Calculated properties

- zinc-blende InP [F4̄3m], beryllium–phosphorus defect pair (Be_In–P_In), charge -1, Cs symmetry, atom: the defect's P, with 4 P as neighbours: DFT-r2SCAN (remark: further local modes may be missing; the cell may be too small) largest wavenumber from the one-atom partial Hessian (rest of the lattice frozen) 270 1/cm, single-atom vibrational frequency along the axis of intermediate stiffness with all other atoms frozen 260 1/cm, Einstein wavenumber along the softest principal axis (all other atoms fixed) 239 1/cm
- hexagonal WC [P6̄m2], unsupported 1.28-nm-thick nanosheet with (0001) faces, made, thickness 9 atomic layers, two W-terminated surfaces, plus an ordered top-side F adlayer, areal density 6.8 at./nm²: RPBE on rescaled r2SCAN geometries (remark: this method missed its lab check on elements' work functions) WF (avg. of top and bottom faces) 4.39 eV
- Co interstitial in a-Y₂O₃, net charge +1, mean of the cells: DFT-r2SCAN (remark: a learned potential made the glass) Bader charge of Co in the initial-state minimum before the hop 0.57 e, net spin moment at the initial site of the migration path 2 μ_B, d_min(Co–X), X = any atom, migration initial state 1.79 Å, elastic strain energy of the glass network at the start of migration 1.02 eV
- zircon-type HfSiO₄, boron–yttrium defect pair (B_Si–Y_Hf), charge -1, spin 1/2, about Cs symmetry, nucleus: Hf with 8 O at 2.10 to 2.26 Å, 4.19 Å from the atom with the most spin: DD-PBE0 on HSE06 geometries spin-up minus spin-down electron count in the atom's Voronoi cell 0.009 electrons
- orthorhombic PbZrO₃, germanium replacing lead (Ge_Pb), Wyckoff site 4g, coordinated by 4 O atoms, average bond length 2.50 Å: G₀W₀@r2SCAN + r2SCAN relaxation energies (remark: the host's gap is unsure; not converged with the cell's size; not checked against measurements) (2+/0) defect level above the top of the valence band 1.79 eV
- HCHO* → CH₂* + O* on Mo(110) precovered with 1.7 C₆H₆/nm², simulation cell of 1.75 nm² in the surface plane: rev-vdW-DF2 (remark: this method missed its lab check on clean surfaces' barriers; any barrier to entering the layer is left out) transition-state energy referenced to the vapor-phase reactant -1.96 eV
- gas-phase dissociation Pt(OH)(dmap)⁺ → Pt(OH) + dmap⁺ (rearranged), dmap: 1-dimethylamino-2-propoxo: ωB97M-V//ωB97X-D3(BJ) (remark: not checked against measurements) energy change on dissociation at 0 K 1.12 eV
- aqueous oxidation of the Si-Sb bond of SiH2(OH)-SbH2 (a cluster model of antimony-doped silicon) by peracetic acid, stepwise oxidation mechanism, 3 additional explicit waters, etchant concentration 1 mol/L: ωB97M-V/C-PCM//B3LYP-D4 (remark: this method missed its lab check) Gibbs energy of the addition intermediate at 25 °C measured from the isolated reactants 90.3 kJ mol⁻¹, Gibbs free energy of TS2 relative to the free reactants at 25 °C (Sb–O forms, Si–Sb breaks, O–O breaks and 2 H transfers) 94.8 kJ mol⁻¹
- SiO₂ on Si₀.₅Ge₀.₅(001) pseudomorphic to Si, O atom (bonded to 2 Si at 1.61 to 1.65 Å with an angle of 125°; 2.4 Å from the defect's centre; 3.6 Å into the amorphous SiO2 from the interface) at interstitial H (charge -1; 2.0 Å into the amorphous SiO2 from the interface) in a stack: HSE06 ΔSCF (remark: atoms' shifts narrowly missed their lab check; one small model of the interface; the alloy is an ordered stand-in) E_B(O 1s, with defect) − E_B(O 1s, same atom without defect) -0.62 eV
- shorted capacitor of tetragonal (P42/nmc) ZrO2 (100) between RuAl(110) electrodes, 8 cation planes thick, clamped to the polar phase's lattice, pseudocubic indices, fourfold axis in the plane along the polar phase's long axis, CsCl-type RuAl strained to fit the film, abrupt single-domain model, at the wider of its two interfaces: r2SCAN+rVV10 (remark: not checked against measurements) interplanar distance from the film's interfacial cation layer to the nearest electrode plane 2.55 Å, buckling of the first electrode layer 0.45 Å, net Bader charge on the half of the electrode adjacent to the interface 2.80 e/nm², average net charge on the film's outermost oxygen atoms from Bader analysis -1.42 e, maximum O–cation rumpling at the film's termination (positive for O outward) 1.29 Å
- SrTiO₃ in the cubic Pm-3m structure with 3.7% of the Ti atoms replaced by Ta (6.2×10²⁰ cm⁻³), periodically repeated neutral dopants, lattice constants fixed at the undoped r2SCAN values: DFT-r2SCAN (remark: not checked against measurements; forms that distort the whole host were lower) difference in Fermi level depth in the conduction band (with SOC minus without, undoped host, rigid bands, equal electron count) 0.009 eV
- tetragonal IrO₂ [P4₂/mnm], osmium replacing oxygen (Os_O): RPBE on r2SCAN geometries (remark: not checked against measurements) heat of solution of osmium (references: bulk Os, O₂) 6.48 eV
- Si(100)-(2×1):H,NH₂ with one of each on every dimer and all NH₂ along the same edge of the row, Cl atom (bonded to Si; Cl-Si 2.13 Å) of intact adsorbed SiCl4, surface coverage 0.85 nm⁻²: PBEsol ΔSCF on r2SCAN+rVV10 geometries (remark: not checked against measurements) Cl 2p3/2 binding energy shift relative to Cl bonded to Si in gas-phase SiCl₄ -3.53 eV
- InF3(01-12), reaction In(OiPr)2* + F* → In vacancy + InF(OiPr)2(g) at a top In atom (originally bonded to 6 F), 1.17 nm² cell: ωB97M-V//r2SCAN+rVV10 (remark: not checked against measurements; a state may be metastable) energy cost of releasing the etch product from the surface into the gas phase 5.27 eV
- gaseous TaCl5(thf), name: pentachloro(tetrahydrofuran)tantalum: G0W0@ωB97X-D3(BJ)//ωB97X-D3(BJ) (remark: not checked against measurements) binding energy of occupied level 13, counted from the highest, with levels of like energy grouped 14.1 eV, binding energy of occupied level 14, counted from the highest, with levels of like energy grouped 14.8 eV, binding energy of occupied level 15, counted from the highest, with levels of like energy grouped 15.4 eV, binding energy of occupied level 16, counted from the highest, with levels of like energy grouped 16.1 eV, binding energy of occupied level 17, counted from the highest, with levels of like energy grouped 16.2 eV, binding energy of occupied level 18, counted from the highest, with levels of like energy grouped 18.2 eV
- calcium- and silicon-codoped wurtzite GaN, with 8.33% and 8.33% of cation sites occupied, respectively, biaxially strained (+2%) (0001) film, single Ga₄₀Ca₄Si₄N₄₈ SQS, coherent polarization reversal through the layered hexagonal phase: r2SCAN+rVV10 mean anion shift relative to the cation sublattice 1.214 Å, path-averaged effective charge of an anion -3.05 e
- cubic VN [Fm3̄m], fully relaxed (110)[11̄0] shear deformation: DFT-PBEsol (remark: in r2SCAN the structure is unstable, or nearly so, even before it's strained) true shear stress at a shear strain of 21% 30.9 GPa, true shear stress at a shear strain of 24.5% 30.0 GPa
- intermediate (local minimum) of Zr-O bond breaking in ZrF₃-OZr(OH)₃ (ZrO₂ cluster model) by HF and H₃O⁺ in water, 3 further explicit waters, etchant at 1 mol/L, its parts already together, a path on which the metal first binds the new group; at this point: with the bond whole and a new group other than water on the metal: ωB97M-V/SMD//B3LYP-D4 bond order (Wiberg) of the Zr–O linkage to the departing fragment 0.43, IAO charge on the central Zr atom 1.91 e, intrinsic atomic orbital (IAO) charge of the departing oxygen -0.81 e
- a-InGaZnO (In:Ga:Zn = 1:3:2), O atom (bonded to 1 In and 2 Ga; 3.61 Å from the defect) at interstitial H (charge +1; as a hydroxyl; nearest metals Ga at 2.3 Å, Zn at 2.4 Å, Zn at 2.5 Å, Zn at 2.7 Å and Ga at 2.9 Å): DFT-r2SCAN (remark: not checked against measurements; a learned potential made the glass; includes a lasting rearrangement of the glass; without the cell's charged background, about 0.2 eV higher per unit of positive charge; with the core hole its sign may differ) initial-state chemical shift of the O 1s binding energy from its mean in the defect-free film 0.20 eV, initial-state O 1s core-level shift (CLS) from the same atom's binding energy in the pristine structure 0.08 eV
- amorphous gallium-zinc oxide (1:1 Ga:Zn), O atom (bonded to 2 Ga and 1 Zn; to 2 Ga and 2 Zn without the defect; 1.68 Å from the defect) at an O vacancy holding one H (charge -1; as H on metal; the missing O was bonded to 1 Ga and 2 Zn; nearest metals Zn at 1.5 Å, Zn at 2.1 Å, Ga at 2.7 Å, Ga at 2.9 Å and Ga at 3.4 Å): LAK on r2SCAN geometries (remark: such values missed their lab check; a learned potential made the glass; metals trap two of the electrons) nuclear quadrupole coupling constant C_Q of ¹⁷O 4.40 MHz
- atomic Cl adlayer on Rh(100), simulation cell of 1.16 nm² in the surface plane: RPBE//rev-vdW-DF2 mean reaction energy per adsorbate for forming the adlayer from Cl₂(g), at 10.3 nm⁻² -1.18 eV, mean reaction energy per adsorbate for forming the adlayer from Cl₂(g), at 13.8 nm⁻² -0.44 eV
- orthorhombic ZrSi₂ [Cmcm], C49-type, c < a < b, uniaxial tensile stress along [010], other stress components zero: DFT-r2SCAN strain perpendicular to both the pulling direction and [100] at 1% axial extension -0.1 %, strain perpendicular to both the pulling direction and [100] at 2.5% axial extension -0.4 %, strain perpendicular to both the pulling direction and [100] at 5% axial extension -0.7 %, strain perpendicular to both the pulling direction and [100] at 7.5% axial extension -1.1 %, strain perpendicular to both the pulling direction and [100] at 10% axial extension -1.5 %, strain perpendicular to both the pulling direction and [100] at 12.5% axial extension -2.0 %
- Si₂H₆* → SiH₃SiH₂* + H* on δ-Ni₂Si(100) (b < a < c), Ni-terminated, 13.4 Si nm⁻² precoverage, simulation cell of 1.05 nm² in the surface plane: r2SCAN+rVV10//rev-vdW-DF2 (remark: the same calculation in rev-vdW-DF2 missed its lab check on clean surfaces' barriers; the surface itself rearranges) transition-state energy relative to the adsorbed reactant 0.31 eV, E_a of the reverse step, with the products adsorbed apart as the reference 2.25 eV, transition-state energy referenced to the vapor-phase reactant -0.13 eV
- cubic In₂O₃, magnesium–zirconium defect pair (Mg_In–Zr_In), charge 0, on the In site with 6 O at 2.18 Å and the In site with 6 O at 2.13 to 2.23 Å, atom: Mg with 6 O at 2.11 to 2.23 Å, part of the defect: r2SCAN ΔSCF (remark: such values missed their lab check, which had only other elements; the frozen core may make Mg's shifts 10 to 20% too large) Mg 2p core-level binding energy shift relative to substitutional Mg on the In site in charge state -1 0.50 eV, Mg 2p BE shift due to initial-state effects, relative to the Mg-on-In defect at q = -1 0.49 eV, final-state screening term in ΔE_B(Mg 2p) relative to Mg_In(q = -1) 0.01 eV
- Ta(CH₃)₃Cl₂* → Ta(CH₃)₂Cl₂* + CH₃* on Ta-precovered, Si-terminated TaSi₂(101̄2) (17.7 Ta/nm²), simulation cell of 1.53 nm² in the surface plane: harmonic transition-state theory on RPBE//rev-vdW-DF2 (remark: the surface itself rearranges; it may split as it lands; the layer has a lower arrangement that the search missed; the saddle is mainly another motion than the bond's breaking; may be too fast, as any rise to the separated fragments isn't counted) log10 k_fwd (s⁻¹) at 200 °C 8.6, log10 k_fwd (s⁻¹) at 300 °C 9.5, log10 k_fwd (s⁻¹) at 400 °C 10.1
- Si–N bond cleavage by aqueous H₂PO₄⁻ in the silicon nitride cluster model Si(NHSiH₃)F₂-NHSiH₃, plus 3 explicit H2O, etchant conc. 1 M, proceeding associatively: PBE0-D3(BJ)/SMD//B3LYP-D4 (remark: this method missed its lab check) free energy of the pre-reaction complex with respect to the isolated reactants at 25 °C 12.6 kJ mol⁻¹, ΔG_TS1 relative to the sum of the isolated reactants (Si–O bond making, T = 25 °C) 39.1 kJ mol⁻¹, Gibbs energy change from the separated reactants to the first intermediate (adduct) at 25 °C 4.4 kJ mol⁻¹, TS2 free energy vs. free reactants (2 H transfers, 25 °C) 21.2 kJ mol⁻¹, ΔG(IM2) relative to isolated reactants (adduct, T = 25 °C) -3.7 kJ mol⁻¹, G_rel of the 3rd TS (Si-N bond-breaking step, T = 25 °C, zero at isolated reactants) 6.0 kJ mol⁻¹
- reaction [Sn(H₃SiO₄)(OH)₃(H₂O)₂] + H₄SiO₄ ⇌ [Sn(H₃SiO₄)₂(OH)₂(H₂O)₂] + H₂O in aqueous solution, ligand, in any protonation state: silicate: ωB97M-V/SMD//B3LYP-D4 with no outer waters (remark: not checked against measurements, and ωB97M-V/SMD's mean absolute error on binding constants is 9.3 log units) decimal logarithm of the equilibrium constant K at 25 °C 2.9, standard Gibbs free energy change for the reaction at 25 °C -16.6 kJ mol⁻¹
- gaseous Mn(iPr-amd)2, name: bis(N,N'-diisopropylacetamidinato)manganese: ωB97X-D3(BJ) energy of zero-point vibrations 13.346 eV
- O incorporated interstitially just under the mixed Al–Rh termination of RhAl(110), O areal density 1.3 nm⁻², energetically preferred site between 2.15 and 4.3 Å deep: r2SCAN+rVV10 on rescaled rev-vdW-DF2 geometries (remark: the same calculation in rev-vdW-DF2 missed its lab check on pure metals) E_abs (O reference: H₂O(g) − H₂(g), exothermic if < 0) 3.05 eV, E − E(O on surface) 3.73 eV
- hexagonal Co [P6₃/mmc], tensile loading in the [101̄0] direction, uniaxial stress state: DFT-PBEsol elastic modulus E in the small-strain limit 318 GPa
- gas-phase ion-pair formation e⁻ + Nb(O)H(OiPr)2 → NbO(OiPr)2⁺ + H⁻ + e⁻: B2GP-PLYP-D3(BJ)//ωB97X-D3(BJ) (remark: not checked against measurements) thermodynamic threshold energy at 0 K 9.32 eV
- MoC [P-6m2], K migration by the vacancy mechanism, on Mo's site, paired with a vacancy of Mo: PBEsol on r2SCAN geometries (remark: not checked against measurements; the host rearranges differently round the pair and the lone vacancy) impurity–vacancy binding energy (positive if attractive) 3.30 eV